Calculated properties

According to HSE06, a (0 0 1)-oriented surface of Sr2RhSbO6 (No. 14) (terminated by Sr2O2 over 2 O, from the bulk band edges) has a VBM depth below vacuum of 3.78 eV. At the HSE06 level, a (0 1 1)-oriented surface of Ba3Sb4O (No. 14) (terminated by Sb over Sb, from the bulk band edges) shows a VBM depth below vacuum of 4.55 eV. According to r2SCAN+rVV10, the (11-1) surface of Tl2CS3 (C2/c) (ending in S over TlS, from the bulk band edges) has a VBM depth below vacuum of 5.44 eV. At the HSE06 level, a (0001)-oriented surface of Cs2TcF6 (No. 164) (terminated by Cs over 3 F, from the bulk band edges) shows a VBM depth below vacuum of 6.57 eV. According to HSE06, a (1 0 1)-oriented surface of Cu2AlBS4 (No. 82) (terminated by Cu over S, from the bulk band edges) has a VBM depth below vacuum of 6.01 eV. According to HSE06, the (010) surface of YSc3(BO3)4 (P-1) (ending in O over O and Sc2B2O2, from the bulk band edges) has a VBM depth below vacuum of 8.29 eV. According to HSE06, a (3 1 -1)-oriented surface of Ca2HfSnN4 (No. 10) (terminated by N (out of Ca2HfSnN4) over Ca2HfSnN3 (out of Ca2HfSnN4) and Ca2HfSnN4, from the bulk band edges) has a VBM depth below vacuum of 4.35 eV. Measurements on the (111) surface of Si (Fd-3m) find an ionisation energy of 5.33 eV (single crystal, (111) face, 298 K, clean cleaved 2x1 surface). According to r²SCAN, a (1 1 1)-oriented surface of silicon (terminated by Si over Si, from the bulk band edges) has a VBM depth below vacuum of 5.07 eV.